According to r2SCAN+U, Ba3Mn2HfO9 (P6_3/mmc) has a √⟨u_c²⟩ of Ba at 298 K of 0.082 angstrom, a √⟨u_⊥c²⟩ of Ba at 298 K of 0.072 angstrom, a √⟨u_c²⟩ of Mn at 298 K of 0.052 angstrom, a √⟨u_⊥c²⟩ of Mn at 298 K of 0.054 angstrom, a √⟨u_c²⟩ of Hf at 298 K of 0.052 angstrom and a √⟨u_⊥c²⟩ of Hf at 298 K of 0.054 angstrom. According to r2SCAN+rVV10, KAuTe (P63/mmc) has a Fermi-level density of states g(E_F) in the presence of SOC of 0.019 per eV per atom.